Simulation summary

## Sc4IrCu3 [P4/mmm]
r2SCAN results
formation enthalpy: -0.50 eV per atom